We ran RPBE//rev-vdW-DF2 on the reaction Al(N(CH3)2)F2* → Al(N(CH3)2)F* + F* on Al-terminated D023-ZrAl3(110) (remark: this method puts whole depositions too far uphill) and found that its Δ_rE for separately adsorbed species is 0.21 eV.

We ran optB88-vdW//rev-vdW-DF2 on CHCHCCHCO* → CHCHCCHC* + O* on Ir(100) (remark: not checked against measurements) and found that its Δ_rE for separately adsorbed species is 0.18 eV.

When the reaction Sc(MeCp)* → Sc* + (MeCp)* on Sc/Si-terminated ScSi(010) (axes c < a < b) is calculated with RPBE//rev-vdW-DF2 (remark: this method puts whole depositions too far uphill), the Δ_rE for separately adsorbed species is 0.86 eV.

We ran r²SCAN+rVV10//rev-vdW-DF2 on the splitting of surface-bound SiH3CH3 into surface-bound SiH2CH3 and H on the Co/Si-terminated (100) face of CoSi already carrying 3.4 CO adsorbates per square nanometer (1.17 nm² cell) (remark: not checked against measurements; the slab's lower magnetic state isn't used) and found that its Δ_rE for separately adsorbed species is -0.17 eV.

We ran r²SCAN+rVV10//rev-vdW-DF2 on CH2CHCHC(ads) → CHCHCHC(ads) + H(ads) on C54-TiSi2(131) (Si/Ti termination, a < b < c) (remark: not checked against measurements) and found that its Δ_rE for separately adsorbed species is -0.06 eV.

When Ni(tmeda)Cl2* + Al(CH3)2* → Ni(tmeda)Cl* + Al(CH3)2Cl* over Al-terminated NiAl(100) (tmeda: tetramethylethylenediamine) is calculated with optB88-vdW//rev-vdW-DF2 (remark: this method puts whole depositions too far uphill), the Δ_rE for separately adsorbed species is -0.16 eV.

When H loss from CH3NH* to give CH3N* and H* on the Si-terminated (210) facet of HfSi (axis convention b < c < a) is calculated with optB88-vdW//rev-vdW-DF2 (remark: not checked against measurements), the Δ_rE for separately adsorbed species is -0.65 eV.

When CH3NCH2(ads) → CH3NCH(ads) + H(ads) on Al-terminated Ni2Al3(10-11) is calculated with rev-vdW-DF2 (remark: not checked against measurements), the Δ_rE for separately adsorbed species is -0.11 eV.

When the surface reaction CCHCH2CHCCHCH2CO* + O* ⟶ CCHCH2CHCCHCHCO* + OH* on the Pt(111) slab is calculated with r²SCAN+rVV10//rev-vdW-DF2 (remark: not checked against measurements), the Δ_rE for separately adsorbed species is -0.13 eV.

We ran r²SCAN+rVV10//rev-vdW-DF2 on the elementary step NiCl2* → NiCl* + Cl* on the Si termination of NiSi2(111) at 15.6 nm⁻² Ni precoverage (1.15 nm² cell) (remark: this method puts whole depositions too far uphill) and found that its Δ_rE for separately adsorbed species is 0.41 eV.

We ran optB88-vdW//rev-vdW-DF2 on the reaction CH3OH* → CH3O* + H* on Ru(10-15) precovered with 0.6 cymene per nm² (1.69 nm² cell, cymene: p-cymene) (remark: not checked against measurements; the search may have missed a lower arrangement of the layer) and found that its Δ_rE for separately adsorbed species is -0.99 eV.

We ran r²SCAN+rVV10//rev-vdW-DF2 on the MoF* → Mo* + F* step on Si-terminated Mo3Si(110) carrying a preadsorbed silicon density of 14.8 per nm² (1.35 nm² cell) (remark: this method puts whole depositions too far uphill; the surface itself rearranges; the layer rearranges into a higher form than its reference, and a lower one may exist; an adsorbed state may be short-lived; the layer has a lower arrangement that the search missed) and found that its Δ_rE for separately adsorbed species is 0.28 eV.

When the reaction Si-H* + SiH3Me → Si-SiH2Me* + H2 (ligand exchange on a hydrogen-ended surface) on Si(100)-(2×1), with one H on each dimer atom (1.18 nm² cell) is calculated with HSE06-D3(BJ)//r²SCAN+rVV10 with a CCSD(T) cluster correction (remark: not checked against measurements; a state may be no true minimum), the energy of reaction with all products still adsorbed, relative to the isolated reactants is -0.26 eV and the E_des of the gas-phase product is 0.06 eV.

When H2* → 2 H* on CHC-precovered Rh(111) (4.0 CHC/nm²) (1.01 nm² cell) is calculated with r²SCAN+rVV10//rev-vdW-DF2 (remark: not checked against measurements; the surface itself rearranges; an adsorbed state may be short-lived; the slab's lower magnetic state isn't used), the Δ_rE for separately adsorbed species is -0.81 eV.

When the reaction Si-O + H2S → Si-SH + H-O of one molecule with one Si-O bond in Si36F8O68 model of FSG (SiOF) containing 7 atom % F (at one 1.62 Å bond picked as typical, with the attacked Si bonded to 4 O, and the leaving O to 2 Si at an angle of 142° to the bond) is calculated with PBE0-D3(BJ) on r²SCAN+rVV10 geometries (remark: the same calculation in r2SCAN+rVV10 missed its lab check on reaction energies; the glass is a bond-switching model), the reaction energy relative to the gas-phase molecule and the pristine glass (negative = exothermic) is 1.39 eV.

When the reaction SiClN(C(CH3)(NCH3))(CH3)* → SiN(C(CH3)(NCH3))(CH3)* + Cl* on Co/Si-terminated CoSi2(110) is calculated with r²SCAN+rVV10//rev-vdW-DF2 (remark: not checked against measurements), the Δ_rE for separately adsorbed species is -0.45 eV.

When the bond-breaking step Si(CH3)2(CHCH2)* → Si(CH3)(CHCH2)* + CH3* on η2-CuAl(001) (b < c < a) terminated in Al/Cu is calculated with r²SCAN+rVV10//rev-vdW-DF2 (remark: not checked against measurements), the Δ_rE for separately adsorbed species is 0.26 eV.

When HCOOH* → HCOO* + H* on Mo(110) precovered with 2.7 CH2CHCH2/nm² (1.12 nm² cell) is calculated with rev-vdW-DF2 (remark: not checked against measurements), the Δ_rE for separately adsorbed species is -1.27 eV.

We ran RPBE//r²SCAN+rVV10 on the etch step H(g) → H (on the site's neighbour N), with none of the surface's bonds parted (the first reaction of H• near the Si-N back bond (to *NH) of (*N)2(*NH)SiF) on amorphous Si3N4 terminated with 4.3 F atoms and 4.3 NH groups per nm² (near the site: one N that starts bonded to H at 1.01, Si at 1.69 and Si at 1.71 Å, 1.16 nm² cell) (remark: not checked against measurements; its edge-sharing tetrahedra may be unusually reactive; one patch of a glass that a learned potential made; one site of one small amorphous model; the surface is metastable, as it has a lower form) and found that its reaction energy ΔE_r (product relative to isolated reactants) is -0.61 eV.

When the reaction Ti(N(CH3)2)3(NH2)(Cp)* → Ti(N(CH3)2)3(Cp)* + NH2* on N/Ti-terminated TiN(100) is calculated with optB88-vdW//rev-vdW-DF2 (remark: this method puts whole depositions too far uphill), the Δ_rE for separately adsorbed species is 0.16 eV.

When the reaction CH(CH3)2* → H* + C3H6(g) (β-hydride elimination; the group's β H atom goes to a surface Ge atom that is two bonds from its site) at the two atoms of one dimer (Ge-CH(CH3)2 and Ge-H) on otherwise clean Ge(001)-2×1 (2.56 nm² cell) is calculated with HSE06-D3(BJ)//r²SCAN+rVV10 (remark: not checked against measurements), the reaction energy with products at infinite separation is 2.04 eV, the ΔE_r to the adsorbed product state, prior to desorption is 1.15 eV and the desorption energy of the gas-phase product is 0.90 eV.

When the reaction AlH(CH3)2* → AlH(CH3)* + CH3* on Al-terminated RuAl(100) precovered with 2.5 Me-amd per nm² (1.61 nm² cell, Me-amd: N,N'-dimethylacetamidinate) is calculated with optB88-vdW//rev-vdW-DF2 (remark: this method puts whole depositions too far uphill), the Δ_rE for separately adsorbed species is 0.08 eV.

When Mo(HCl)(NH)* → Mo(NH)* + HCl* on the Mo/N-terminated β-Mo2N(001) surface is calculated with RPBE//rev-vdW-DF2 (remark: this method puts whole depositions too far uphill; the program warned about an electronic state), the Δ_rE for separately adsorbed species is 0.17 eV.

When the reaction O-AlMe(OiPr)* + H2O → O-Al(OH)(OiPr)* + CH4 (co-reactant's ligand exchange; following O-H* + AlMe2(OiPr) → O-AlMe(OiPr)* + CH4; the grafted Al is bonded to one O and one OH of the surface) on hydroxylated α-Al2O3(0001) surface (15.3 bridging OH nm⁻²) (1.37 nm² cell) is calculated with ωB97M-V//r²SCAN+rVV10 (remark: not checked against measurements), the reaction energy from separated reactants to separated products, best site found is -1.72 eV.

When the reaction Hf(cyclo[C(CH2)CHCHCHCH])(CH3O)(MeCp)(CH3)* → Hf(CH3O)(MeCp)(CH3)* + cyclo[C(CH2)CHCHCHCH]* on Hf/N-terminated HfN(100) is calculated with optB88-vdW//rev-vdW-DF2 (remark: this method puts whole depositions too far uphill; an adsorbate's ring lies on the surface, and has nearly left its metal), the Δ_rE for separately adsorbed species is -0.12 eV.

When cyclo[CH(CH3)CH2N(CH3)2SiO]* → SiOCH(CH2N(CH3)2)(CH3)* on Ni(111) is calculated with r²SCAN+rVV10//rev-vdW-DF2 (remark: not checked against measurements), the Δ_rE for separately adsorbed species is 0.07 eV.

When the ligand transfer F* + AlCl3 → Cl* + AlFCl2, which hands Cl to a top Ga atom (originally bonded to 5 F) on fivefold-coordinated site on GaF3(01-12) (2.01 nm² cell) is calculated with rev-vdW-DF2//r²SCAN+rVV10 (remark: not checked against measurements; the ligand ends on another atom), the ΔE (most strongly bound state found → separated products) is 2.22 eV.

We ran optB88-vdW//rev-vdW-DF2 on the reaction cyclo[C(CH3)N(CH3)SiHN(CH3)]* → SiHN(C(CH3)(NCH3))(CH3)* on Co(0001) (remark: not checked against measurements) and found that its Δ_rE for separately adsorbed species is -0.06 eV.

When the etch step Br2(g) → Br (on 1 O) + Br (on 3 Y) (Br2 breaking its Br-Br bond) on bare (111)-oriented bixbyite Y2O3 surface (1.94 nm² cell) is calculated with HSE06-D3(BJ)//r²SCAN+rVV10 (remark: not checked against measurements), the reaction energy ΔE_r (product relative to isolated reactants) is -2.22 eV.

We ran PBE0-D3(BJ) on r²SCAN+rVV10 geometries on the reaction Ga-O + H2O → Ga-OH + H-O of one molecule with one Ga-O bond in vitreous InGaZnO4 (lowest found in a search over such bonds) (remark: the same calculation in r2SCAN+rVV10 missed its lab check on reaction energies; a learned potential made the glass; the search is unsure in glasses with a metal; the attacked bond doesn't fully break) and found that its reaction energy relative to the gas-phase molecule and the pristine glass (negative = exothermic) is -0.57 eV.

When the reaction GaCl3(g) → GaCl2* + Cl* (dissociative adsorption; GaCl2 goes to the P atom and Cl to the In atom) at two bonded surface atoms (bare In and bare P) on bare InP(111)A-(2×2) (1.80 nm² cell) is calculated with rev-vdW-DF2//r²SCAN+rVV10 (remark: not checked against measurements; other bonds change too), the ΔE_rxn from the separated reactants to the product is -2.45 eV.

We ran HSE06-D3(BJ)//r²SCAN+rVV10 on the reaction O-H* + BCl3 + NMe3 → O-BCl2* + NMe3·HCl (first ligand exchange) on α-cristobalite SiO2(101) with 4.9 single silanols per nm² (1.63 nm² cell) (remark: not checked against measurements; other bonds change too) and found that its final-state energy with the by-product desorbed, referenced to the isolated reactants is -1.38 eV, its energy of reaction with all products still adsorbed, relative to the isolated reactants is -2.67 eV and its E_des of the gas-phase product is 1.29 eV.